Calculated properties

PBEsol on HSE06 geometries predicts that Al on Hf's site next to Sc on Hf's site in HfO2 (space group Pca21) (charge -1, spin 1/2, about C1 symmetry, nucleus: O with 1 Sc at 2.04 Å and 2 Hf at 2.09 to 2.15 Å, 2.81 Å from the atom with the most spin) (remark: this charge is never the stable one; the electron may be partly the host's own) has an isotropic ¹⁷O HFCC of -5.78 MHz, an axial component of the ¹⁷O hyperfine tensor, (A∥ − A_iso)/2 of -9.03 MHz, a ¹⁷O NQCC of 1.40 MHz and a spin-up minus spin-down electron count in the atom's Voronoi cell of 0.057 electrons. PBEsol on HSE06 geometries predicts that a La–Cl defect pair (La_Al–Cl_O) in sapphire (Al2O3) (charge 0, spin 1/2, about C1 symmetry, nucleus: O with 4 Al at 1.80 to 1.99 Å, 3.34 Å from the atom with the most spin) (remark: this charge is never the stable one) has an isotropic ¹⁷O HFCC of -150 MHz, an axial component of the ¹⁷O hyperfine tensor, (A∥ − A_iso)/2 of -5.58 MHz, a ¹⁷O NQCC of 2.91 MHz and a spin-up minus spin-down electron count in the atom's Voronoi cell of 0.072 electrons. HSE06 predicts that a Ge–F defect pair (Ge_Y–F_O) in cubic Y2O3 (space group Ia-3) (charge -1, spin 1/2, on the Y site with 6 O at a mean 2.28 Å, about C1 symmetry, nucleus: O with 3 Y at 2.18 to 2.20 Å, 3.18 Å from the atom with the most spin) has an isotropic ¹⁷O HFCC of -11.2 MHz, an axial component of the ¹⁷O hyperfine tensor, (A∥ − A_iso)/2 of -2.67 MHz, a ¹⁷O NQCC of 0.76 MHz, a quadrupolar asymmetry parameter ηQ of 0.49, a spin-up minus spin-down electron count in the atom's Voronoi cell of 0.026 electrons and a net s-electron spin within the atom's projector augmented-wave sphere of 0.001 electrons. r2SCAN on HSE06 geometries gives Ga on Hf's site next to Ta on Hf's site in HfZrO4 (space group Pc) (polar orthorhombic phase, Hf and Zr in alternate (001) planes, charge -1, spin 1/2, about C1 symmetry, nucleus: O with 1 Ta at 2.04 Å, 1 Zr at 2.13 Å and 1 Hf at 2.15 Å, 2.04 Å from the atom with the most spin) (remark: in a test radical the isotropic part was over 25% off the all-electron value) an isotropic ¹⁷O HFCC of -0.04 MHz and an axial component of the ¹⁷O hyperfine tensor, (A∥ − A_iso)/2 of -3.10 MHz. r2SCAN on HSE06 geometries predicts that a substitutional Pb impurity at the Zr site (Pb_Zr) in monoclinic ZrO2 (space group P2_1/c) (charge +1, spin 1/2, about C1 symmetry, nucleus: O with 2 Zr at 2.08 to 2.13 Å, 1 O at 2.31 Å and 1 Pb at 2.49 Å, with the most spin) (remark: in a test radical the isotropic part was over 25% off the all-electron value) has an isotropic ¹⁷O HFCC of -74.8 MHz and an axial component of the ¹⁷O hyperfine tensor, (A∥ − A_iso)/2 of -78.7 MHz. HSE06 gives Li on Ga's site next to Ti on Ga's site in beta-Ga2O3 (space group C2/m) (charge 0, spin 1/2, on the Ga site with 4 O at a mean 1.84 Å and the Ga site with 6 O at a mean 2.00 Å, about C1 symmetry, nucleus: O with 2 Ga at 1.89 to 2.01 Å and 1 Li at 1.95 Å, with the most spin) an isotropic ¹⁷O HFCC of -59.6 MHz, an axial component of the ¹⁷O hyperfine tensor, (A∥ − A_iso)/2 of -127 MHz, a ¹⁷O NQCC of -12.6 MHz, a quadrupolar asymmetry parameter ηQ of 0.52, a spin-up minus spin-down electron count in the atom's Voronoi cell of 0.833 electrons and a net s-electron spin within the atom's projector augmented-wave sphere of 0.013 electrons. DD-PBE0 on HSE06 geometries gives a Na–Ge defect pair (Na_i–Ge_Si) in alpha-quartz SiO2 (charge 0, spin 1/2, about C1 symmetry, nucleus: O with 1 Si at 1.60 Å, 1 Ge at 1.84 Å and 1 Na at 2.34 Å, 1.84 Å from the atom with the most spin) (remark: this charge is never the stable one) an isotropic ¹⁷O HFCC of -19.5 MHz, an axial component of the ¹⁷O hyperfine tensor, (A∥ − A_iso)/2 of -4.13 MHz, a ¹⁷O NQCC of -5.68 MHz and a spin-up minus spin-down electron count in the atom's Voronoi cell of 0.023 electrons.